Simulation summary

Formula & Case & Theory & Remark & Result \\
\hline
glassy Y$_2$O$_3$ & beryllium replacing yttrium (Be$_\text{Y}$), arithmetic mean over sites & DFT-r2SCAN & the same calculation in HSE06 failed its lab check; a learned potential made the glass & (0/-) defect level above the top of the valence band 0.33 eV \\
glassy HfO$_2$ & carbon replacing hafnium (C$_\text{Hf}$), arithmetic mean over sites & DFT-r2SCAN & the same calculation in HSE06 failed its lab check; a learned potential made the glass & (+/0) defect level above the top of the valence band 0.41 eV; (0/-) defect level above the top of the valence band 3.68 eV; (-/2-) defect level above the top of the valence band 2.29 eV; (0/2-) defect level above the top of the valence band 2.99 eV \\
glassy ZrO$_2$ & europium replacing zirconium (Eu$_\text{Zr}$), arithmetic mean over sites & DFT-r2SCAN & the same calculation in HSE06 failed its lab check; a learned potential made the glass & (0/-) defect level above the top of the valence band 0.33 eV; (-/2-) defect level above the top of the valence band 2.97 eV \\
glassy HfSiO$_4$ & zirconium replacing silicon (Zr$_\text{Si}$), arithmetic mean over sites & DFT-HSE06 & this method failed its lab check; a learned potential made the glass & (+/0) defect level above the top of the valence band 0.71 eV; (+/0) defect level below the bottom of the conduction band 5.23 eV \\